DD-RSH-CAM gives an Y-for-Ge substitution in ordered Ge0.25Si0.75 in P-4m2 (ordered alloy) (remark: this charge state isn't settled) a nearest-neighbor Y-Si distance (charge state +1) of 2.70 angstrom and a displacement of Y from the lattice site in charge state +1 of 0.95 angstrom.